Simulation summary

r²SCAN+rVV10 predicts that the (001) facet of K6Hg3PbSn2 (space group Cmcm, orthorhombic) has a specific surface energy of 0.2 J m⁻².
r2SCAN gives the (11-1) facet of BiTiOsO6 (space group P2_1, monoclinic) a specific surface energy of 1.0 J m⁻².
r²SCAN+rVV10 predicts that the (210) surface of CdIn2GeAs4 (space group P-42m) has a specific surface energy of 0.8 J m⁻².
r2SCAN predicts that the (10-11) facet of NaLiSn2 (space group R-3m, rhombohedral) (remark: perhaps lowered by a distortion) has a specific surface energy of 0.5 J m⁻².
r2SCAN predicts that the (11-1) facet of CuAl3Te5 (space group P1, triclinic) has a specific surface energy of 0.4 J m⁻².
r2SCAN gives the (100) facet of MgZrIrAl (space group F-43m, cubic) a specific surface energy of 1.7 J m⁻².
r2SCAN gives the (20-21) surface of kagome FeSn (space group P6/mmm) a specific surface energy of 1.1 J m⁻².
r2SCAN predicts that the (211) surface of Zr2(BO4)(PO4) (space group I-4) has a specific surface energy of 0.8 J m⁻².
r2SCAN gives the (110) facet of Mn2Pd2Al (space group I4/mmm, tetragonal) a specific surface energy of 1.4 J m⁻².
r2SCAN gives the (201) surface of MnFeSi2 (space group P21) a specific surface energy of 2.0 J m⁻².
r2SCAN gives the (11-1) surface of MoMn5C3 (space group Cm) a specific surface energy of 1.9 J m⁻².
r²SCAN+rVV10 gives the (310) facet of Ca3InSbTe3 (space group Pm-3m, cubic) (remark: perhaps lowered by a distortion) a specific surface energy of 0.6 J m⁻².